DFT results

ThCu₂K₂S₄ (C2/m) was studied in r2SCAN, where its mean atomic volume equals 23.2 Å³ per atom.
Within r2SCAN+U, BaV10O15 (Cmce) is found to have an energy above hull (E_hull) of 0.0 meV per atom and a mass density of 5.24 g/cc.
Within r2SCAN, CaGe (Cmcm) is found to have a per-axis rms displacement of Ca atoms from equilibrium at 0 K of 0.052 angstrom and a per-axis rms displacement of Ge atoms from equilibrium at 0 K of 0.044 angstrom.
Within r2SCAN + spin-orbit coupling, conduction electrons in SnHgAg₂Se₂S₂ (Fmm2) (remark: The undoped crystal's own electrons and holes change the coefficient by 10 μV/K or more up to 10¹⁸ per cm³ at 300 K, up to 10¹⁹ at 600 K and up to 10¹⁹ at 900 K, and the second set's often at heavier doping and lower temperature too. Those values hang on the gap, and on giving electrons and holes the same relaxation time. r2SCAN usually makes a gap too narrow. HSE06 gives these bands a gap of 0.59 eV) is found to have a (PF/τ)_max (300 K) of 0.65 ×10¹⁰ W/(m K² s), a (PF/τ)_max (600 K) of 2.4 ×10¹⁰ W/(m K² s) and a (PF/τ)_max (900 K) of 5.6 ×10¹⁰ W/(m K² s).
InAuS₂ (P6₃/mmc) was studied in r2SCAN + spin-orbit coupling (remark: The undoped crystal's own electrons and holes change the coefficient by 10 μV/K or more up to 10¹⁸ per cm³ at 900 K, and the second set's often at heavier doping and lower temperature too. Those values hang on the gap, and on giving electrons and holes the same relaxation time. r2SCAN usually makes a gap too narrow. HSE06 gives these bands a gap of 1.82 eV), where its S_undoped(900 K) equals -308 μV/K.
BiNa₃O₄ (P2/c) (for T = 300 K) was studied in r2SCAN, where its a-axis phonon thermal conductivity κph equals 2.9 W m-1 K-1, its lattice contribution to the b-axis thermal conductivity equals 2.4 W m-1 K-1 and its c-axis lattice thermal conductivity equals 3.4 W m-1 K-1.
Within r2SCAN, BaCaN4 (C2) is found to have a F_vib(50 K) of 66 meV per atom, a F_vib(100 K) of 64 meV per atom, a F_vib(200 K) of 51 meV per atom, a F_vib(298 K) of 29 meV per atom, a F_vib(600 K) of -74 meV per atom and a F_vib(1000 K) of -265 meV per atom.
Within r2SCAN + spin-orbit coupling, orthorhombic SiP₂ (Pbam) is found to have a thermopower S (undoped, a direction, 900 K) of 155 μV/K, an intrinsic b-axis thermopower at 900 K of 281 μV/K and a thermopower S (undoped, c direction, 900 K) of -731 μV/K.